* AsClGaLi in I2₁2₁2₁, at p = 1.5 GPa: GGA-PBE average volume per atom 22.4 A^3/atom
* ordered In₀.₅Al₀.₅As₀.₅P₀.₅ in Pmm2, +1% strain applied along the [100] axis: PET-OMAD-S (machine-learned potential) average volume per atom 24.1 A^3/atom